Relaxed structures from a DFT study of Bi on As's site at the Ga core of the perfect 60° dislocation in GaAs (F-43m)

They can include metastable forms and reference structures, such as a clean host or a free molecule. Learned potentials proposed many of the starting structures, and made any amorphous part.

The defect in the dipole's cell (As287BiGa288), relaxed in r2SCAN:
576
Lattice="18.9511 -19.7375 -0.8986 22.6495 19.7375 0.508 0 0 16.0337" pbc="T T T"
As 24.807 -0.427 -0.23
As 23.005 -3.707 0.01
Ga 18.33 -2.881 -0.003
Ga 25.306 -2.861 0.009
Ga 23.178 -6.171 0.14
As 16.096 -3.756 0.085
As 20.65 -16.86 0.211
Ga 23.028 -16.029 0.207
As 23.188 -13.563 0.236
As 25.598 -10.288 0.23
Ga 20.929 -9.452 0.223
As 20.873 -6.991 0.162
As 27.94 -6.951 0.205
Ga 16.267 -6.195 0.224
Bi 30.388 -3.372 0.156
Ga 16.14 -16.025 0.27
As 16.283 -13.574 0.328
Ga 25.551 -12.775 0.252
Ga 18.586 -12.737 0.267
As 18.625 -10.283 0.267
Ga 27.94 -9.461 0.27
Ga 30.307 -6.131 0.276
Ga 14.07 -9.48 0.388
As 14.012 -7.059 0.392
Ga 11.645 -3.019 0.419
As 11.139 -0.645 0.39
As 11.786 -10.288 0.513
Ga 33.092 -2.671 0.516
Ga 9.475 -6.37 0.623
As 7.163 -7.05 0.728
As 9.472 -3.989 0.747
As 40.439 -0.434 0.666
As 33.578 -0.257 0.739
Ga 35.967 0.476 0.695
As 36.479 2.89 0.84
Ga 5.175 -2.856 0.878
Ga 1.208 0.442 1.049
Ga 32.135 3.973 1.01
Ga 34.445 7.044 0.963
As 5.715 -0.44 1.075
Ga 8.139 0.329 1.069
As 8.825 2.742 1.139
As 29.9 3.109 1.148
As 32.131 6.361 1.062
As 11.316 5.999 1.25
Ga 27.561 7.077 1.243
Ga 29.814 10.281 1.166
Ga 11.357 3.448 1.264
Ga 13.653 6.918 1.326
As 13.659 9.437 1.275
As 27.523 9.496 1.26
Ga 16.003 10.267 1.35
Ga 25.335 13.59 1.342
Ga 25.435 3.754 1.416
As 18.403 6.153 1.408
As 25.309 6.197 1.355
Ga 20.708 6.984 1.404
As 20.669 9.446 1.378
Ga 22.973 10.285 1.353
As 23.03 12.741 1.382
As 16.073 12.757 1.356
Ga 18.433 13.56 1.399
As 25.51 16.041 1.422
As 14.443 -0.546 1.542
As 16.25 2.832 1.461
As 23.203 2.865 1.505
Ga 18.55 3.687 1.491
As 18.639 16.024 1.462
Ga 21.011 16.867 1.468
As 21.355 -0.439 1.749
Ga 16.67 0.384 1.666
Ga 23.609 0.426 1.736
As 28.237 -0.315 1.807
As 19.512 -3.718 2.023
Ga 21.784 -2.88 1.984
As 26.557 -3.655 2.08
Ga 14.93 -2.931 2.071
Ga 30.27 0.898 2.063
Ga 19.545 -16.021 2.225
Ga 22.042 -12.734 2.242
As 22.092 -10.269 2.229
Ga 24.422 -9.454 2.225
As 17.42 -7.014 2.228
As 24.386 -6.977 2.161
Ga 19.697 -6.172 2.159
Ga 26.715 -6.139 2.188
Ga 28.854 -2.716 2.242
As 17.21 -16.88 2.262
As 19.713 -13.563 2.264
Ga 15.184 -12.728 2.348
As 29.119 -10.325 2.294
Ga 17.484 -9.46 2.277
As 31.49 -6.922 2.33
As 15.2 -10.294 2.377
Ga 12.871 -6.265 2.414
As 12.749 -3.853 2.402
Ga 10.64 -9.521 2.541
Ga 33.866 -6.128 2.454
As 34.076 -3.639 2.542
As 10.614 -7.124 2.6
Ga 36.496 -2.861 2.59
As 36.995 -0.426 2.692
Ga 39.372 0.424 2.683
Ga 6.076 -6.207 2.756
Ga 8.463 -3.096 2.793
Ga 32.581 0.735 2.78
As 6.161 -3.776 2.857
Ga 35.466 3.793 2.866
As 35.541 6.214 2.946
As 2.279 -0.414 3.048
As 33.172 3.092 2.982
As 9.052 -0.729 3.095
Ga 4.657 0.436 3.078
As 5.209 2.863 3.108
Ga 7.656 3.618 3.138
Ga 30.996 7.118 3.09
As 30.965 9.518 3.148
Ga 28.757 3.905 3.17
As 7.761 6.109 3.162
As 28.718 6.313 3.229
Ga 10.14 6.885 3.234
As 12.666 2.703 3.306
As 24.111 9.461 3.35
Ga 12.497 10.295 3.273
Ga 26.394 10.307 3.28
As 26.428 12.742 3.33
Ga 13.142 0.232 3.423
As 26.582 2.943 3.434
Ga 14.986 3.633 3.422
As 14.878 6.118 3.355
As 21.879 6.163 3.414
Ga 17.205 6.965 3.399
Ga 24.156 7.014 3.364
As 17.181 9.443 3.363
Ga 19.509 10.265 3.382
As 19.577 12.731 3.401
Ga 21.906 13.568 3.397
Ga 24.442 16.891 3.442
As 19.76 2.859 3.521
Ga 22.033 3.708 3.494
As 22.108 16.025 3.463
As 17.893 -0.447 3.718
Ga 20.15 0.412 3.712
Ga 27.014 0.536 3.747
As 24.807 -0.426 3.786
As 22.99 -3.708 4.026
Ga 18.33 -2.881 4.005
Ga 25.285 -2.867 4.034
Ga 23.176 -6.172 4.149
As 16.096 -3.756 4.094
As 20.652 -16.858 4.221
Ga 23.031 -16.025 4.216
As 23.192 -13.558 4.245
As 25.607 -10.275 4.239
Ga 20.927 -9.453 4.231
As 20.871 -6.993 4.171
As 27.956 -6.921 4.216
Ga 16.267 -6.195 4.232
As 30.327 -3.43 4.23
Ga 16.129 -16.033 4.278
As 16.278 -13.58 4.337
Ga 25.556 -12.767 4.26
Ga 18.582 -12.741 4.275
As 18.623 -10.286 4.276
Ga 27.954 -9.443 4.278
Ga 30.296 -5.992 4.283
Ga 14.069 -9.48 4.396
As 14.011 -7.059 4.4
Ga 11.644 -3.019 4.427
As 11.139 -0.645 4.397
As 11.785 -10.289 4.522
Ga 32.885 -2.727 4.51
Ga 9.476 -6.371 4.631
As 7.163 -7.05 4.735
As 40.442 -0.434 4.678
As 33.509 -0.309 4.745
Ga 35.925 0.449 4.703
As 9.472 -3.989 4.754
As 36.466 2.872 4.849
Ga 5.176 -2.856 4.887
Ga 32.137 3.972 5.019
Ga 34.445 7.044 4.972
As 5.715 -0.441 5.084
Ga 8.139 0.329 5.077
Ga 1.211 0.443 5.06
As 8.825 2.742 5.147
As 32.131 6.36 5.071
As 29.902 3.107 5.153
Ga 29.815 10.281 5.175
Ga 11.357 3.447 5.273
As 11.316 5.998 5.259
Ga 13.654 6.912 5.34
Ga 27.561 7.077 5.251
As 13.664 9.429 5.294
As 27.523 9.496 5.268
Ga 25.432 3.761 5.431
As 18.403 6.153 5.417
As 25.307 6.202 5.367
Ga 20.708 6.985 5.413
As 20.669 9.446 5.386
Ga 16.005 10.268 5.361
Ga 22.973 10.285 5.362
As 23.031 12.741 5.391
As 16.07 12.758 5.367
Ga 18.433 13.557 5.41
Ga 25.335 13.59 5.351
As 25.51 16.041 5.431
As 16.249 2.833 5.47
As 23.202 2.866 5.515
Ga 18.549 3.687 5.499
As 18.651 16.02 5.483
Ga 21.019 16.866 5.483
As 14.441 -0.546 5.55
Ga 16.669 0.384 5.674
Ga 23.604 0.426 5.744
As 21.351 -0.438 5.759
As 28.264 -0.353 5.784
As 19.506 -3.718 6.034
Ga 21.776 -2.879 5.998
As 26.595 -3.652 6.07
Ga 14.928 -2.931 6.079
Ga 30.263 0.901 6.083
Ga 19.542 -16.022 6.232
Ga 22.042 -12.734 6.25
As 22.094 -10.268 6.237
Ga 24.424 -9.452 6.233
As 17.418 -7.015 6.236
As 24.386 -6.976 6.169
Ga 19.695 -6.172 6.167
Ga 26.712 -6.133 6.194
Ga 28.943 -2.77 6.15
As 17.205 -16.881 6.269
As 19.713 -13.563 6.272
As 29.12 -10.318 6.302
Ga 17.483 -9.461 6.285
As 31.478 -6.888 6.317
Ga 15.183 -12.729 6.356
As 15.199 -10.296 6.385
Ga 12.87 -6.266 6.422
As 12.747 -3.854 6.41
Ga 10.639 -9.522 6.549
Ga 33.856 -6.121 6.464
As 34.021 -3.635 6.519
As 10.614 -7.124 6.608
Ga 36.461 -2.86 6.581
As 36.977 -0.429 6.697
Ga 39.361 0.423 6.688
Ga 6.077 -6.207 6.764
Ga 8.465 -3.096 6.801
Ga 32.57 0.733 6.794
As 6.164 -3.777 6.864
Ga 35.464 3.79 6.873
As 33.172 3.088 6.991
As 35.541 6.212 6.954
As 9.054 -0.729 7.103
As 2.281 -0.414 7.058
Ga 4.658 0.437 7.087
As 5.21 2.864 7.117
Ga 7.657 3.62 7.146
Ga 30.995 7.117 7.099
Ga 28.757 3.903 7.175
As 7.762 6.112 7.17
As 28.717 6.311 7.237
Ga 10.141 6.889 7.242
As 30.964 9.517 7.156
As 12.667 2.702 7.315
Ga 12.49 10.317 7.268
Ga 26.395 10.307 7.288
As 26.429 12.742 7.338
Ga 13.142 0.231 7.432
As 26.591 2.92 7.432
Ga 14.987 3.631 7.432
As 14.88 6.116 7.366
As 21.879 6.164 7.422
Ga 17.206 6.965 7.408
Ga 24.155 7.018 7.373
As 17.182 9.443 7.373
As 24.111 9.464 7.359
Ga 19.511 10.264 7.392
As 19.577 12.729 7.411
Ga 21.906 13.566 7.406
As 19.758 2.86 7.529
Ga 22.03 3.708 7.502
As 22.112 16.023 7.476
Ga 24.445 16.891 7.453
As 17.89 -0.448 7.726
Ga 20.146 0.413 7.72
Ga 27.035 0.502 7.734
As 24.814 -0.429 7.786
As 23.005 -3.707 8.026
Ga 18.323 -2.881 8.013
Ga 25.309 -2.868 8.028
As 16.091 -3.757 8.102
As 20.651 -16.859 8.228
Ga 23.03 -16.025 8.224
As 25.608 -10.274 8.247
Ga 20.928 -9.453 8.239
As 20.871 -6.993 8.179
As 27.957 -6.918 8.222
Ga 16.265 -6.196 8.24
Ga 23.176 -6.17 8.156
As 30.337 -3.434 8.202
Ga 16.127 -16.035 8.287
As 16.278 -13.581 8.345
As 23.192 -13.558 8.253
Ga 25.556 -12.765 8.268
Ga 18.582 -12.741 8.284
As 18.624 -10.286 8.284
Ga 27.954 -9.439 8.287
Ga 30.301 -5.991 8.289
Ga 14.069 -9.481 8.404
As 14.01 -7.06 8.409
Ga 11.645 -3.02 8.436
As 11.139 -0.645 8.407
As 11.785 -10.289 8.53
Ga 32.881 -2.736 8.516
Ga 9.475 -6.371 8.64
As 7.163 -7.05 8.744
As 40.435 -0.434 8.683
Ga 35.919 0.447 8.713
As 9.472 -3.989 8.764
As 33.506 -0.314 8.755
Ga 5.18 -2.856 8.895
As 36.464 2.87 8.857
Ga 32.137 3.971 9.026
Ga 34.445 7.043 8.979
As 5.718 -0.44 9.092
Ga 8.142 0.329 9.085
Ga 1.207 0.443 9.066
As 32.131 6.36 9.079
As 8.826 2.743 9.156
As 29.901 3.11 9.162
Ga 29.814 10.281 9.183
Ga 11.358 3.448 9.281
As 11.316 6.001 9.267
Ga 13.652 6.92 9.344
Ga 27.561 7.075 9.259
As 13.659 9.443 9.292
As 27.523 9.495 9.276
Ga 25.435 3.755 9.424
As 18.404 6.152 9.425
As 25.309 6.197 9.37
Ga 20.709 6.984 9.422
As 20.671 9.444 9.395
Ga 16.003 10.272 9.367
Ga 22.974 10.284 9.371
As 23.033 12.739 9.4
As 16.066 12.761 9.373
Ga 18.428 13.558 9.416
Ga 25.337 13.589 9.359
As 25.516 16.04 9.438
As 16.25 2.83 9.478
As 23.203 2.864 9.519
Ga 18.55 3.686 9.508
As 18.63 16.022 9.478
Ga 21.006 16.866 9.485
As 14.442 -0.547 9.559
Ga 16.669 0.383 9.684
Ga 23.605 0.425 9.743
As 21.351 -0.439 9.762
As 28.263 -0.352 9.787
As 19.506 -3.719 10.037
Ga 21.776 -2.88 9.994
As 26.593 -3.653 10.073
Ga 14.928 -2.931 10.089
Ga 28.942 -2.771 10.115
Ga 30.263 0.902 10.084
Ga 19.542 -16.022 10.24
As 22.093 -10.268 10.246
Ga 24.423 -9.453 10.241
As 17.418 -7.016 10.244
As 24.386 -6.976 10.176
Ga 19.694 -6.172 10.175
Ga 26.711 -6.133 10.199
As 17.205 -16.881 10.278
As 19.712 -13.564 10.28
Ga 22.042 -12.734 10.258
As 29.12 -10.319 10.31
Ga 17.483 -9.461 10.293
As 31.477 -6.887 10.325
Ga 15.182 -12.729 10.364
As 15.199 -10.296 10.393
Ga 12.87 -6.266 10.431
As 12.747 -3.854 10.42
Ga 33.856 -6.122 10.473
As 34.02 -3.635 10.527
Ga 10.64 -9.521 10.557
As 10.614 -7.124 10.617
Ga 36.462 -2.861 10.589
As 36.977 -0.429 10.705
Ga 39.362 0.423 10.696
Ga 6.077 -6.207 10.773
Ga 8.465 -3.096 10.81
Ga 32.569 0.733 10.801
As 6.163 -3.777 10.874
Ga 35.464 3.79 10.88
As 33.171 3.088 10.999
As 35.54 6.212 10.962
As 9.053 -0.729 11.113
As 2.282 -0.414 11.063
Ga 4.659 0.437 11.093
As 5.21 2.864 11.124
Ga 30.996 7.118 11.106
Ga 7.657 3.62 11.154
Ga 28.761 3.904 11.185
As 7.762 6.112 11.178
As 28.718 6.311 11.246
Ga 10.141 6.888 11.25
As 30.965 9.518 11.164
As 12.667 2.702 11.323
Ga 12.489 10.317 11.275
Ga 26.395 10.306 11.297
As 26.429 12.741 11.347
Ga 13.142 0.231 11.44
As 26.586 2.936 11.434
Ga 14.987 3.63 11.438
As 14.881 6.115 11.368
As 21.88 6.162 11.43
Ga 17.205 6.965 11.415
Ga 24.158 7.011 11.38
As 17.182 9.443 11.378
As 24.113 9.459 11.367
Ga 19.511 10.264 11.398
As 19.578 12.729 11.414
Ga 21.907 13.566 11.412
As 19.761 2.859 11.537
Ga 22.034 3.707 11.509
As 22.114 16.023 11.473
Ga 24.447 16.89 11.455
As 17.893 -0.447 11.735
Ga 20.15 0.412 11.727
Ga 27.017 0.528 11.72
As 24.807 -0.427 11.786
As 22.989 -3.71 12.025
Ga 18.33 -2.881 12.022
Ga 25.284 -2.869 12.019
As 16.096 -3.756 12.111
As 20.652 -16.858 12.235
Ga 23.031 -16.025 12.232
Ga 20.927 -9.454 12.247
As 20.87 -6.994 12.187
As 27.955 -6.923 12.226
Ga 16.266 -6.195 12.249
Ga 23.175 -6.173 12.163
As 30.324 -3.429 12.17
Ga 16.129 -16.033 12.296
As 23.192 -13.558 12.261
Ga 25.556 -12.767 12.277
Ga 18.582 -12.741 12.292
As 18.623 -10.286 12.292
As 25.607 -10.275 12.255
Ga 27.954 -9.444 12.296
Ga 30.294 -5.992 12.295
As 16.278 -13.58 12.353
Ga 14.07 -9.48 12.413
As 14.011 -7.059 12.417
Ga 11.645 -3.019 12.445
As 11.139 -0.645 12.416
As 11.786 -10.288 12.538
Ga 32.888 -2.729 12.526
Ga 9.475 -6.371 12.648
As 40.443 -0.434 12.687
Ga 35.928 0.449 12.723
As 7.163 -7.05 12.753
As 9.472 -3.989 12.773
As 33.511 -0.31 12.762
Ga 5.176 -2.857 12.903
As 36.465 2.872 12.865
Ga 32.138 3.975 13.033
Ga 34.446 7.045 12.988
As 5.715 -0.441 13.1
Ga 8.14 0.328 13.094
Ga 1.211 0.443 13.072
As 32.131 6.363 13.087
As 8.825 2.742 13.164
As 29.905 3.11 13.173
Ga 29.814 10.281 13.192
Ga 11.357 3.447 13.289
As 11.316 5.997 13.274
Ga 13.654 6.911 13.347
Ga 27.561 7.076 13.268
As 13.666 9.427 13.289
As 27.523 9.495 13.285
Ga 25.438 3.75 13.441
As 18.404 6.152 13.433
As 25.311 6.194 13.381
Ga 20.709 6.984 13.43
As 20.67 9.445 13.403
Ga 16.005 10.269 13.373
Ga 22.973 10.284 13.378
As 23.031 12.74 13.407
As 16.07 12.759 13.379
Ga 18.433 13.556 13.421
Ga 25.335 13.589 13.367
As 25.51 16.041 13.446
As 16.25 2.832 13.486
As 23.204 2.864 13.529
Ga 18.551 3.686 13.516
As 18.654 16.019 13.471
Ga 21.021 16.866 13.486
As 14.443 -0.546 13.567
Ga 16.671 0.384 13.692
As 21.355 -0.439 13.773
As 28.235 -0.296 13.767
Ga 23.609 0.425 13.751
As 19.512 -3.718 14.048
Ga 21.784 -2.88 14.008
Ga 28.84 -2.7 13.995
As 26.551 -3.656 14.058
Ga 14.93 -2.931 14.097
Ga 30.271 0.899 14.095
Ga 19.545 -16.021 14.248
Ga 24.422 -9.455 14.249
As 24.385 -6.978 14.185
Ga 19.696 -6.172 14.184
Ga 26.713 -6.14 14.203
As 17.21 -16.88 14.285
As 19.713 -13.563 14.288
Ga 22.042 -12.734 14.266
As 22.092 -10.269 14.254
As 29.12 -10.325 14.318
Ga 17.484 -9.46 14.302
As 17.419 -7.014 14.253
As 31.492 -6.925 14.312
Ga 15.184 -12.728 14.372
As 15.2 -10.294 14.402
Ga 12.87 -6.265 14.439
As 12.749 -3.853 14.428
Ga 33.866 -6.125 14.482
As 34.078 -3.635 14.514
Ga 10.64 -9.521 14.566
As 10.614 -7.124 14.625
Ga 36.5 -2.863 14.578
As 36.997 -0.427 14.709
Ga 39.372 0.424 14.7
Ga 6.076 -6.207 14.781
Ga 8.463 -3.096 14.819
Ga 32.583 0.732 14.81
As 6.162 -3.777 14.882
Ga 35.465 3.792 14.889
As 33.171 3.092 15.006
As 35.541 6.214 14.97
As 9.052 -0.729 15.121
As 2.279 -0.414 15.072
Ga 4.656 0.436 15.102
As 5.209 2.863 15.133
Ga 30.996 7.117 15.115
Ga 7.656 3.618 15.162
Ga 28.76 3.904 15.194
As 7.761 6.109 15.187
As 30.965 9.518 15.173
As 12.667 2.703 15.332
As 28.717 6.312 15.255
Ga 10.14 6.885 15.257
Ga 12.499 10.294 15.268
Ga 26.394 10.307 15.305
Ga 13.142 0.232 15.449
Ga 14.986 3.632 15.447
As 14.879 6.118 15.379
As 21.88 6.162 15.439
Ga 17.205 6.965 15.423
Ga 24.157 7.013 15.388
As 17.181 9.443 15.387
As 24.112 9.461 15.375
Ga 19.509 10.265 15.407
As 19.577 12.731 15.425
As 26.428 12.742 15.355
Ga 21.906 13.567 15.421
As 19.761 2.859 15.546
As 26.59 2.926 15.453
Ga 22.033 3.706 15.518
As 22.108 16.025 15.486
Ga 24.442 16.891 15.466
As 17.894 -0.447 15.743
Ga 20.152 0.412 15.737
Ga 27.023 0.51 15.757
